Calculated properties

Within PBE, IrNi₂Si₆ [P3̄m1] (remark: doubtful: it includes the strain energy of another functional's geometry) is found to have a formation enthalpy of -0.37 eV/atom. Within r²SCAN, HfZrC₂ [Cm] is found to have a formation enthalpy of -1.12 eV/atom.